We ran DFT-PBEsol on Vac_Nb (q = 0) in Ta2NbC3 (space group P-3m1) (relative to the pure elements, supercell of 24 atoms) (remark: doubtful: it includes the strain energy of another functional's geometry) and found that its ΔEf is 4.93 eV. We ran DFT-r2SCAN on the (001) face of calcium iodide (space group Pnnm) (6.8 Å thick film) and found that its nearest-neighbor distance averaged over all atoms is 3.040 Å, its film thickness measured between the outermost atomic centers is 4.764 Å and its minimum interatomic distance is 3.029 Å. We ran DFT-PBEsol on the (11-20) face of InTiAs2 (space group P3m1) (8.4 Å thick film) and found that its density of electronic states g(E) within roughly 0.2 eV on either side of the Fermi level is 0.652 states/eV per atom, its DOS spin polarization near EF is 9.76 % and its maximum spin magnetic moment on a single atom is 0.190 μB. When As_Ga (q = 0) (next to 2 As and 2 P) in Ga3PAs2 (space group Imm2) (30-atom supercell) is calculated with PBE0@PBE, the calculated widest band gap in the vicinity of the Fermi level is 1.445 eV and the calculated highest occupied to lowest unoccupied eigenvalue gap is 1.445 eV.